Computed values

compound  symmetry  case  method  mean radial shift ⟨Δr⟩ of the defect's first neighbours (negative if inward) [Å]  largest displacement of a host atom [Å]
ordered Ge<sub>0.5</sub>Si<sub>0.5</sub>O<sub>2</sub>  P2<sub>1</sub>, No. 4  point defect Vac<sub>O</sub> (q = 0) (site 4 of 4), 24-atom cell  DFT (PBE)  -0.278  0.388
ordered InP<sub>0.5</sub>Sb<sub>0.5</sub>  P3m1, No. 156  point defect Sb<sub>P</sub> (q = 0), 36-atom cell  DFT (PBE)  0.198  0.215
InC  Fm-3m, No. 225  point defect Vac<sub>C</sub> (q = 0), 32-atom cell  r2SCAN meta-GGA  0.090  0.090
Cd2SbAuTe5  P3m1  neutral Cd-on-Sb antisite, 36-atom cell  PBE+D3(BJ)  -0.052  0.118
skutterudite Os<sub>4</sub>LaAs<sub>12</sub>  -  point defect Os<sub>As</sub> (q = 0), 34-atom cell  r2SCAN meta-GGA  -0.105  0.153
ordered Ba<sub>0.1</sub>Sr<sub>0.1</sub>Ca<sub>0.8</sub>  P4/m, No. 83  point defect Vac<sub>Ca</sub> (q = 0) (next to 1 Ba, 9 Ca and 2 Sr), 30-atom cell  DFT (PBEsol)  -0.022  0.316
ordered Ge<sub>0.25</sub>Si<sub>0.75</sub>O<sub>2</sub>  C2, No. 5  point defect Vac<sub>O</sub> (q = 0) (site 3 of 4), 24-atom cell  DFT (PBEsol)  -0.299  0.810
TaNbWP3  P3m1  neutral W vacancy, 24-atom cell  DFT (PBE)  -0.059  0.061
AlInO<sub>3</sub>  R32, No. 155  point defect Vac<sub>In</sub> (q = 0), 40-atom cell  DFT (PBEsol)  0.132  0.466
ordered Hf<sub>0.5</sub>Ti<sub>2.5</sub>WC<sub>4</sub>  C2/m, No. 12  point defect Vac<sub>Ti</sub> (q = 0) (site 1 of 3), 32-atom cell  r2SCAN meta-GGA  0.060  0.099
ordered W<sub>0.25</sub>Mo<sub>0.75</sub>Se<sub>0.5</sub>Te<sub>1.5</sub>  P3m1, No. 156  point defect Vac<sub>Mo</sub> (q = 0) (site 1 of 3), 36-atom cell  r2SCAN+rVV10  0.048  0.257
MgMnO3  R-3  neutral Mg-on-Mn antisite, 40-atom cell  r2SCAN meta-GGA  0.119  0.136
AlN  F-43m, No. 216  point defect Vac<sub>Al</sub> (q = 0), 32-atom cell  DFT (PBE)  0.215  0.215
ordered YSc<sub>0.5</sub>In<sub>0.5</sub>N<sub>2</sub>  R3m, No. 160  point defect Vac<sub>Y</sub> (q = 0) (site 1 of 2), 32-atom cell  DFT (PBEsol)  0.157  0.165
Ti<sub>2</sub>ZrPb<sub>3</sub>O<sub>9</sub>  P4mm, No. 99  point defect Vac<sub>O</sub> (q = 0) (site 1 of 6), 30-atom cell  DFT (PBE)  0.011  0.202
Ge3Si3N8  R3  neutral N vacancy (next to 2 Ge and 1 Si), 28-atom cell  DFT (PBE)  -0.098  0.283
In<sub>4</sub>AuPt  R-3m, No. 166  point defect Au<sub>Pt</sub> (q = 0), 24-atom cell  DFT (PBEsol)  0.051  0.052
ordered Ge<sub>0.7</sub>Si<sub>0.3</sub>  R3m, No. 160  point defect Si<sub>Ge</sub> (q = 0) (site 5 of 7), 30-atom cell  DFT (PBEsol)  -0.039  0.042
infinite-layer CuCaO<sub>2</sub>  -  point defect Vac<sub>Ca</sub> (q = 0), 32-atom cell  DFT (PBEsol)  0.137  0.139
AuAsO<sub>4</sub>  C2/c, No. 15  point defect Vac<sub>Au</sub> (q = 0), 36-atom cell  DFT (PBE)  -0.165  0.535
B1 RbI  -  point defect Vac<sub>I</sub> (q = 0), 32-atom cell  DFT (PBE)  -0.007  0.008
Al<sub>6</sub>GaYIn<sub>4</sub>N<sub>12</sub>  P1, No. 1  point defect Vac<sub>N</sub> (q = 0) (site 2 of 12), 24-atom cell  DFT (PBEsol)  -0.005  0.217
ordered CdSe<sub>0.625</sub>Te<sub>0.375</sub>  Cm, No. 8  point defect Vac<sub>Se</sub> (q = 0) (site 3 of 5), 32-atom cell  DFT (PBEsol)  -0.251  0.863
ordered LiGaSi<sub>0.5</sub>Ge<sub>0.5</sub>  P-4m2, No. 115  point defect Ge<sub>Ga</sub> (q = 0), 24-atom cell  r2SCAN meta-GGA  0.038  0.053
TiIrO4  I-4m2  neutral Ti vacancy, 30-atom cell  DFT (PBE)  0.211  0.401
ordered CuIn<sub>0.5</sub>Al<sub>0.5</sub>O<sub>2</sub>  P2/m, No. 10  point defect In<sub>Al</sub> (q = 0), under -0.8% of biaxial strain in the (001) plane ({0001} on the underlying hexagonal axes), 32-atom cell  DFT (PBE)  0.199  0.223
CuMg  P4mm, No. 99  point defect Vac<sub>Cu</sub> (q = 0) (14-fold site), 24-atom cell  DFT (PBEsol)  -0.054  0.201
PtIrMo<sub>4</sub>Nb<sub>2</sub>  Pm, No. 6  point defect Vac<sub>Nb</sub> (q = 0) (site 1 of 2), 32-atom cell  r2SCAN meta-GGA  -0.057  0.189
Ge<sub>3</sub>C  P3m1, No. 156  point defect C<sub>Ge</sub> (q = 0) (next to 3 C), 36-atom cell  DFT (PBE)  -0.568  0.569
CuPt-ordered InGaP2  R3m  neutral Ga-on-In antisite, 28-atom cell  DFT (PBE)  -0.139  0.146
Ta<sub>2</sub>HfC<sub>3</sub>  I4/mmm, No. 139  point defect Ta<sub>Hf</sub> (q = 0), 30-atom cell  r2SCAN meta-GGA  -0.028  0.029
TiScN<sub>2</sub>  Pmmn, No. 59  point defect Vac<sub>Ti</sub> (q = 0), 32-atom cell  DFT (PBE)  0.111  0.146